DFT results

Crystal, Space group, Method, Result
Cs3Sc2CrTe6, C2/m, r2SCAN+rVV10, nearest-neighbour bond length d(Cr–Te) 2.82 angstrom; nearest-neighbour bond length d(Sc–Te) 2.95 angstrom; nearest-neighbour bond length d(Cs–Te) 3.72 angstrom
C12H18N8O2, P-1, r2SCAN+rVV10, nearest-neighbour bond length d(H–N) 1.01 angstrom; nearest-neighbour bond length d(C–H) 1.09 angstrom; nearest-neighbour bond length d(C–N) 1.16 angstrom; nearest-neighbour bond length d(C–O) 1.27 angstrom; closest C–C contact distance 1.39 angstrom
ScRu6Ga5, "Immm, orthorhombic", DFT-r2SCAN, nearest-neighbour bond length d(Ru–Ga) 2.57 angstrom; nearest-neighbour bond length d(Sc–Ru) 2.69 angstrom
Pt6GaSn, I-42m, DFT-r2SCAN, nearest-neighbour bond length d(Pt–Ga) 2.71 angstrom; nearest-neighbour bond length d(Pt–Sn) 2.74 angstrom; closest Pt–Pt contact distance 2.80 angstrom
ScZrFe2, "P4/mmm, tetragonal", DFT-r2SCAN, nearest-neighbour bond length d(Zr–Fe) 2.75 angstrom; nearest-neighbour bond length d(Sc–Fe) 2.88 angstrom
Ta5VSn2, P-4m2, DFT-r2SCAN, nearest-neighbour bond length d(Ta–V) 2.62 angstrom; closest Ta–Ta contact distance 2.63 angstrom; nearest-neighbour bond length d(V–Sn) 2.92 angstrom
PuGeF6, "Fm-3m, cubic", DFT-r2SCAN, nearest-neighbour bond length d(Pu–F) 2.17 angstrom; nearest-neighbour bond length d(Ge–F) 2.20 angstrom
CsDyGeI6, "P312, trigonal", r2SCAN+rVV10, nearest-neighbour bond length d(Ge–I) 2.99 angstrom; nearest-neighbour bond length d(Dy–I) 3.02 angstrom; nearest-neighbour bond length d(Cs–I) 3.77 angstrom
SrIrO4, "Cmc2_1, orthorhombic", DFT-r2SCAN, nearest-neighbour bond length d(Ir–O) 1.83 angstrom; nearest-neighbour bond length d(Sr–O) 2.51 angstrom
Ca2Pt6Si, C2/m, DFT-r2SCAN, nearest-neighbour bond length d(Pt–Si) 2.41 angstrom; nearest-neighbour bond length d(Ca–Pt) 2.92 angstrom
Ca2NiGe2, C2/m, DFT-r2SCAN, nearest-neighbour bond length d(Ni–Ge) 2.41 angstrom; nearest-neighbour bond length d(Ca–Ge) 2.99 angstrom
Li4PbCrO6, "C2, monoclinic", DFT-r2SCAN, nearest-neighbour bond length d(Cr–O) 1.84 angstrom; nearest-neighbour bond length d(Li–O) 1.96 angstrom; nearest-neighbour bond length d(Pb–O) 2.14 angstrom